transition-state theory on optB88-vdW//r²SCAN+rVV10 predicts that the reaction MoCl5 → MoCl4* + Cl* on aminated monoclinic HfO2(001), with 3.8 bridging NH2 and 3.8 bridging OH per nm² (1.06 nm² cell, gas at 10 Pa) (remark: r2SCAN+rVV10 missed its lab check on sticking probabilities; a higher saddle may lie on the way; an unconfirmed saddle; the adsorbed molecule has a nearly broken bond; the saddle may be that of another motion; the slab has a lower form; with estimated vibrations) has a log10 of the rate constant of the reaction from the adsorbed state in s⁻¹ (250 °C) of 12.2.